Simulation summary

When a Ga atom (bonded to 4 O; 3.46 Å from the defect) at interstitial H (charge -1; as a hydroxyl; nearest metals Zn at 2.3 Å, Ga at 2.3 Å, In at 2.6 Å, In at 2.8 Å and In at 2.8 Å) in low-density a-InGaZnO₄ (ρ = 4.75 g/cm³) is calculated with LAK on r²SCAN geometries (remark: such values missed their lab check; a learned potential made the glass; it may ionize in a larger cell; metals trap two of the electrons, and in HSE06 such forms are almost never as stable as charge +1; includes a lasting rearrangement of the glass), the quadrupole coupling C_Q of ⁷¹Ga is 25.8 MHz.